Compound	Symmetry	Case	Theory	Remark	Result
substitutional W impurity at a lattice site 1.2 Å beneath the (110) surface of Cu	-	-	r²SCAN+rVV10 on rescaled rev-vdW-DF2 geometries	the same calculation in rev-vdW-DF2 missed its lab check on pure metals	substitutional energy of W at the Cu site (μ_W and μ_Cu from the pure solids) 2.26 eV; segregation energy relative to the equivalent site 3.7 Å below the surface (negative if this site is favored) 0.00 eV
p(2×2) asymmetric-dimer phase of bare Si(100)	-	band of the antisymmetric deformation of CH3 bonded to C (mixed with the antisymmetric deformation of CH3 bonded to N; scissor of CH2 bonded to C and N; 8 modes per cell) at the reacting site after the step Hf(NEtMe)4 → Hf(NEtMe)3* + NEtMe*, simulation cell of 1.2 nm²	r²SCAN+rVV10	the product may have lower forms	band composition (share of the assigned motion) 60 %
anti-aligned HfS2 bilayer in the AbC AcB registry	-	out-of-plane pressure of 2 GPa, stacking labeled bottom to top, anions in uppercase	optB86b-vdW	not checked against measurements	computed electronic band gap 1.12 eV
O vacancy near the interface of SiO2 on 4H-SiC, polar (0001)/(000-1) faces	-	interface 2, 4H-SiC (000-1) (C face)/amorphous SiO2, d = 2.5 Å into the SiO2, site bonded to 2 Si atoms	DFT-HSE06	one site in one model; this method missed its lab check	spacing of the (q/q−1) and (q+1/q) charge transition levels, U_eff = ε(q/q−1) − ε(q+1/q), at q = +1 -1.01 eV; spacing of the (q/q−1) and (q+1/q) charge transition levels, U_eff = ε(q/q−1) − ε(q+1/q), at q = 0 3.75 eV; spacing of the (q/q−1) and (q+1/q) charge transition levels, U_eff = ε(q/q−1) − ε(q+1/q), at q = -1 0.42 eV
reaction Rh(CH2CHCHCH2)(Cp)* → Rh(CH2CHCCH2)(Cp)* + H* on Rh(211)	-	-	r²SCAN+rVV10//rev-vdW-DF2	this method puts whole depositions too far uphill; the slab's lower magnetic state isn't used	ΔE_rxn (species adsorbed separately) -0.84 eV
Zr(NEtMe)4 adsorbed on bare α-quartz SiO2(0001), closed by siloxane bridges	-	molecular adsorption, coverage 0.70 nm⁻²	r²SCAN+rVV10	-	surface distortion energy 0.00 eV; adsorbate deformation energy 0.03 eV; interaction term of the adsorption energy, with adsorbate and surface in their deformed geometries -0.77 eV; ΔEc,nl on adsorption (nonlocal dispersion term) -0.63 eV
an isolated pair of neutral S and Xe atoms	-	lowest electronic state found, the interaction energy over the bare nuclei's repulsion	scalar-relativistic r²SCAN	not checked against measurements	ratio of the interatomic potential to the unscreened nuclear Coulomb repulsion at 3.25 Å -7.96e-07
substitutional Al at the Ti site 1.0 Å below the Si-terminated C54-TiSi2(111) surface	-	indices refer to a cell with a < b < c	rev-vdW-DF2	the clean surface is partly reconstructed	Al height above the topmost atoms of the clean surface -0.96 Å; Δr(Al) relative to the lattice site 0.25 Å; shortest Al–Si distance 2.52 Å; shortest Al–Ti distance 2.93 Å; Bader effective charge of Al 1.59 e; greatest distance moved by a host atom 0.35 Å
wurtzite CdSe	P63mc	Zn on Cd's site	DD-RSH-CAM	-	only thermodynamically stable charge state 0.00 e
H interstitial in amorphous In-Ga-Zn-O (In:Ga:Zn = 10:1:1)	-	simulation cell of 177 atoms, sample ID 4	r²SCAN + transition-state theory	a learned potential made the glass; the activation energy is too high, to judge by measurements	diffusion activation energy of the defect (charge state +1, 100–400 °C) 1.34 eV; Arrhenius pre-exponential of the diffusivity as log10(D0 in cm²/s), q = +1, T = 100–400 °C -2.1
amorphous In-Ga-Zn oxide (In:Ga:Zn = 1:2:1)	-	Zn atom (bonded to 5 O; 3.56 Å from the defect) at an O vacancy (charge 0; the missing O was bonded to 1 In, 2 Ga and 1 Zn; nearest metals Ga at 1.6 Å, In at 1.7 Å, Ga at 2.1 Å, Zn at 2.5 Å and Zn at 3.6 Å)	DFT-r2SCAN	such values missed their lab check; a learned potential made the glass	zinc-67 quadrupolar coupling C_Q -27.9 MHz; quadrupolar asymmetry parameter ηQ 0.69
wurtzite GaN with In on 33.3% of the cation sites	-	(0001) film at +1% biaxial strain, one quasi-random Ga32In16N48 cell, uniform polarization reversal through the layered hexagonal structure	DFT-r2SCAN	the same calculation in r2SCAN+rVV10 missed its lab check; real films switch at far lower fields	intrinsic coercive field from max. dE/dP along the path, forward switching 37.4 MV/cm; intrinsic coercive field from the maximum slope of the switching path, backward 38.0 MV/cm
wurtzite Al0.67Sc0.33N co-doped with Be on 4.17% of cation sites and O on 4.17% of anion sites	-	zero stress, one Al30Sc16Be2N46O2 special quasirandom structure (SQS)	DFT (LDA)	-	static dielectric constant perpendicular to c at fixed strain 9.82; εzz (static, z ∥ c) at constant strain 14.25
the gas-phase dissociative ionization e⁻ + AlMe2(NiPr2) → AlMe2⁺ + NiPr2 + 2 e⁻	-	-	ωB97M-V//ωB97X-D3(BJ)	not checked against measurements	thermochemical reaction threshold ΔE(0 K) 10.07 eV
Ir3Si	I4/mcm	r2SCAN-optimized geometry	r²SCAN + spin-orbit coupling	-	(ρ₀λ)_a, constant mean free path 22.7 ×10⁻¹⁶ Ω m²; ρ₀λ product along c (constant mean free path approximation) 20.6 ×10⁻¹⁶ Ω m²; ρ×λ figure of merit (constant mean free path, from the isotropic average of the conductivity tensor) 22.0 ×10⁻¹⁶ Ω m²
dissociative electron capture by gaseous MoCl3Br to give MoCl3⁻ and atomic bromine	-	-	CCSD(T)//ωB97X-D3(BJ)	not checked against measurements; some of this molecule's thresholds have a large triples correction	thermochemical reaction threshold ΔE(0 K) 0.26 eV
hydroxylated monoclinic ZrO2(-111), with 4.5 bridging OH per nm²	-	reaction MoCl5 → MoCl4* + Cl* at a full inhibitor layer of trimethoxy(propyl)silane (bound by Si(nPr)(OMe)3 + H* → SiC5H13O2* + CH4O; 2.3 per nm²), 1.33 nm² cell	r²SCAN+rVV10	not checked against measurements; a surface atom is drawn up, over an unknown barrier; other bonds change too	reaction energy with the products still adsorbed, referenced to the separated reactants -0.13 eV
initially bare InP(110), after adsorbing 12.2 Cl per nm²	-	reaction Cl(g) → Cl(surface), 1.47 nm² cell	RPBE//r²SCAN+rVV10	r2SCAN+rVV10 missed its lab check on metals; a rebuilt layer, which a real surface needn't reach	avg. reaction energy, zero to current coverage -2.53 eV
F on O's site in amorphous In-Ga-Zn oxide (In:Ga:Zn = 4:2:3)	-	-	HISS	a learned potential made the glass; not checked against measurements; some of its traps are shallow in r2SCAN, and may ionise in a larger cell	std. dev. of the charge-state transition level ε(+1/-1) over sites 0.24 eV
monoclinic HfO2	P21/c	interstitial Co, charge +1, spin 1, about Ci symmetry, nucleus: O with 4 Hf at 2.16 to 2.26 Å, 3.1 Å from the atom with the most spin, mean of 2 alike	PBEsol on HSE06 geometries	-	¹⁷O hyperfine coupling (Axx + Ayy + Azz)/3 0.63 MHz; axial component of the ¹⁷O hyperfine tensor, (A∥ − A_iso)/2 -0.29 MHz; oxygen-17 quadrupole coupling constant (QCC) -0.50 MHz; spin-up minus spin-down electron count in the atom's Voronoi cell -0.003 electrons
gaseous GaBr3(NHMe2)⁺	-	doublet, cation of: tribromo(dimethylamine)gallium	ωB97X-D3(BJ)	-	net Hirshfeld charge on the Ga atom 0.42 e; minimum Hirshfeld atomic charge q(Br) -0.07 e; highest net charge on an individual bromine atom from Hirshfeld population analysis 0.09 e; Hirshfeld charge on the dimethylamine ligand 0.49 e; Hirshfeld atomic spin population of gallium 0.01; minimum Hirshfeld atomic spin population ρs(Br) 0.00
splitting of CHCHC(O)CHCCHC* into co-products CCHCCHCO* and C2H2* on the (111) face of nickel	-	-	RPBE//rev-vdW-DF2	not checked against measurements	ΔE_rxn (species adsorbed separately) -0.41 eV
metal-ferroelectric-metal stack of (001)-oriented Pca2_1 Hf0.5Zr0.5O2 and Si-terminated CoSi2(001) at zero bias	-	12 cation planes thick, ordered alloy, fluorite-type CoSi2 strained to fit the film, abrupt single-domain model, polarization counted from cubic fluorite, at the interface that the polarization points away from	r²SCAN+rVV10	not checked against measurements; the electrode is strained by up to 5.1%	areal density of contacts between oxygen in the film and silicon in the electrode 7.6 per nm²; shortest O(film)–Si(electrode) distance 1.68 Å; mean interfacial bond length between film O and electrode Si 1.68 Å; areal density of contacts between zirconium in the film and silicon in the electrode 11.4 per nm²; shortest Zr(film)–Si(electrode) distance 3.16 Å; mean interfacial bond length between film Zr and electrode Si 3.31 Å
β-Si3N4	P63/m	interstitial H, charge -1	DFT-r2SCAN	-	H–Si distance to the 2 nearest Si neighbors 1.59 Å; stretching force constant between hydrogen and each of its 2 nearest silicon atoms 4.7 eV/Å²; H–N distance to the 2 nearest N neighbors 2.10 Å; stretching force constant between hydrogen and each of its 2 nearest nitrogen atoms 4.5 eV/Å²; distance between H and its 3rd closest N neighbor 2.10 Å; k_stretch(H–N) for the 3rd nearest N 5.1 eV/Å²